r2SCAN meta-GGA predicts that a (11-20)-oriented VWCN surface in R3m, No. 160 (t_film = 7.6 Å) (remark: doubtful: it includes the strain energy of another functional's geometry) has a surface energy of 2.3 J/m2.
DFT (PBE) predicts that a (0001)-oriented NaMo3Se3 surface in P63/m, No. 176 (t_film = 6.7 Å) has a work function of 4.2 eV.
DFT (PBE) predicts that a (001)-oriented Ni2Cu3 surface in C2/m, No. 12 (t_film = 12.0 Å) has a mean distance to the nearest neighbour of 2.469 Å, a distance between the film's outermost nuclei of 10.98 Å and a shortest distance between two atoms of 2.413 Å.
PBE+D3(BJ) predicts that a sheet of 1T-TiSe2 in P-3m1 (5 layers) has a mean distance to the nearest neighbour of 2.543 Å, a height between the outermost atoms of 26.75 Å and a mean spacing of the layers of 5.903 Å.
DFT (PBEsol) predicts that Al3GaN3As in Amm2 has a lattice constant a of 3.258 Å, a lattice constant b of 6.829 Å, a lattice constant c of 9.440 Å, a density of 4.231 g/cm³, a mean distance to the nearest neighbour of 1.996 Å and a mean distance from Al to its 3 nearest neighbours of 1.974 Å.
DFT (PBEsol) gives a Pb-for-In substitution (Pb_In) (site 2 of 2) in In2Ga3As5 in Cm, No. 8 (1-in-6 replacement) (remark: doubtful) a substitution energy of 1.2 eV.
DFT (PBE) predicts that a Ga-for-Ge substitution (Ga_Ge) (site 1 of 2) in HfZrGe2O8 in I-4, No. 82 (1-in-4 replacement) (remark: doubtful) has a net spin moment of the cell of 0.999 μB.
DFT (PBEsol) predicts that a (11-20)-oriented In3Ga2As5 surface in Cm, No. 8 (t_film = 8.4 Å) has an electron affinity of 4.0 eV.
DFT (PBEsol) predicts that a (001)-oriented scheelite thorium germanate surface (t_film = 5.7 Å) has a surface energy of 1.0 J/m2.
HSE06 hybrid DFT predicts that a (110)-oriented rocksalt lead telluride surface (t_film = 4.6 Å) has a calculated band gap of 1.6 eV. In experiments on bulk PbTe (Fm-3m), the band gap is 0.3 eV (approximate).
DFT (PBEsol) gives the (110) surface of Fe2CoNiB2 in Fmm2 (5.4 Å film) a work function of 4.3 eV.
DFT-LDA predicts that a (100)-oriented TiIrO4 surface in Cmmm, No. 65 (t_film = 9.5 Å) has a mean distance to the nearest neighbour of 1.905 Å, a distance between the film's outermost nuclei of 8.706 Å and a shortest distance between two atoms of 1.829 Å.